Simulation summary

MgZnBe2Te4 (I-4) by r2SCAN meta-GGA => density ρ 4.82 g cm⁻³, energy above the convex hull of competing phases 30 meV atom⁻¹, energy of cohesion 3.09 eV/atom
BaAlSi (P4/nmm), nonmagnetic calculation by rev-vdW-DF2 => density ρ 4.10 g cm⁻³, DOS(E_F) 0.824 per eV per atom
ordered Cs₃CuSiTe₃.₅Se₀.₅ (Cm) by r2SCAN meta-GGA => density ρ 4.32 g cm⁻³, energy above the convex hull of competing phases 30 meV atom⁻¹, energy of cohesion 3.04 eV/atom
WO₃ (P31m), nonmagnetic calculation by r2SCAN meta-GGA => density ρ 6.36 g cm⁻³, energy of cohesion 6.42 eV/atom; vs measured: WO3 (P21/c): density = 7.16 g/cm³, cohesive energy = 2439.8 kJ/mol (atomisation enthalpy at 298 K)
HgV₂O₆ (C2/m) by r2SCAN meta-GGA => density ρ 5.53 g cm⁻³, energy above the convex hull of competing phases -14 meV atom⁻¹, energy of cohesion 5.04 eV/atom
Zr₂Se₃ (C2/m) by r²SCAN+rVV10 => density ρ 6.09 g cm⁻³, energy above the convex hull of competing phases 11 meV atom⁻¹, energy of cohesion 5.60 eV/atom, DOS(E_F) 0.49 per eV per atom
YFeB₂ (Pnma) by r2SCAN meta-GGA => density ρ 5.84 g cm⁻³, energy above the convex hull of competing phases 61 meV atom⁻¹, energy of cohesion 5.71 eV/atom, DOS(E_F) 0.27 per eV per atom
Tl₆TeO₁₂ (R3̄) by r2SCAN meta-GGA => density ρ 9.91 g cm⁻³, energy above the convex hull of competing phases -26 meV atom⁻¹, energy of cohesion 3.46 eV/atom
Ir4Si3As (Pm) by r2SCAN meta-GGA => density ρ 13.11 g cm⁻³, energy above the convex hull of competing phases 58 meV atom⁻¹, energy of cohesion 6.28 eV/atom, DOS(E_F) 0.26 per eV per atom
ZnGa₂SiN₄ (I4̄2m) by r2SCAN meta-GGA => density ρ 5.55 g cm⁻³, energy above the convex hull of competing phases 11 meV atom⁻¹, energy of cohesion 4.65 eV/atom
NaIO3 (R3c) by r2SCAN meta-GGA => density ρ 4.22 g cm⁻³, energy above the convex hull of competing phases 32 meV atom⁻¹, energy of cohesion 3.10 eV/atom; vs measured: NaIO3 (Pnma): density = 4.227 g/cm³ (293 K)
Tb2Au2Sn (P4/mbm) by r2SCAN meta-GGA => density ρ 11.76 g cm⁻³, energy above the convex hull of competing phases 41 meV atom⁻¹, DOS(E_F) 0.39 per eV per atom
NdN (R3m) by optB86b-vdW => density ρ 7.75 g cm⁻³, energy above the convex hull of competing phases -247 meV atom⁻¹; vs measured: NdN (phase not stated): density = 7.69 g/cm³ (theoretical density, cubic)
CdSbAs (I2₁2₁2₁) by r2SCAN meta-GGA => density ρ 6.03 g cm⁻³, energy above the convex hull of competing phases 4 meV atom⁻¹, energy of cohesion 2.27 eV/atom
HfMo₃O₈ (P6₃mc) by r2SCAN meta-GGA => density ρ 6.84 g cm⁻³, energy above the convex hull of competing phases 115 meV atom⁻¹, energy of cohesion 6.25 eV/atom
γ-Y₂Si₂O₇ (P2₁/c) by r2SCAN meta-GGA => density ρ 4.05 g cm⁻³, energy above the convex hull of competing phases -22 meV atom⁻¹, energy of cohesion 6.91 eV/atom; vs measured: density = 4.04 g/cm³ (γ, theoretical (X-ray) density)
La₂O₂(O₂) (C2/m) by r2SCAN meta-GGA => density ρ 6.10 g cm⁻³, energy above the convex hull of competing phases -67 meV atom⁻¹, energy of cohesion 6.35 eV/atom
ordered PtTe₀.₂₅Se₀.₇₅ (Cm) by vdW-DF3-opt2 => density ρ 11.57 g cm⁻³, energy above the convex hull of competing phases 40 meV atom⁻¹, DOS(E_F) 0.54 per eV per atom
ordered NiSb₀.₅As₀.₅ (Pmmn) by r2SCAN meta-GGA => density ρ 8.36 g cm⁻³, energy above the convex hull of competing phases 16 meV atom⁻¹, energy of cohesion 3.94 eV/atom, DOS(E_F) 0.45 per eV per atom
ZrCoSb (P6₃mc) by r2SCAN meta-GGA => density ρ 8.30 g cm⁻³, energy above the convex hull of competing phases 167 meV atom⁻¹, energy of cohesion 4.92 eV/atom, DOS(E_F) 0.04 per eV per atom
ordered Na₄In₀.₅Ga₈.₅N₂₁ (Pm) by r2SCAN meta-GGA => density ρ 4.13 g cm⁻³, energy above the convex hull of competing phases 51 meV atom⁻¹, energy of cohesion 4.17 eV/atom
ZrMoO₂F₆ (Amm2) by r²SCAN+U+rVV10 => density ρ 4.39 g cm⁻³
Ba₁₆NiZn₂Si₂₉ (Pmm2) by r²SCAN+rVV10 => density ρ 4.45 g cm⁻³, energy above the convex hull of competing phases 37 meV atom⁻¹, energy of cohesion 4.28 eV/atom, DOS(E_F) 0.48 per eV per atom
Na₃Mg₃Sc₃TeSe₈ (Cm) by r2SCAN meta-GGA => density ρ 3.87 g cm⁻³, energy above the convex hull of competing phases 31 meV atom⁻¹, energy of cohesion 4.03 eV/atom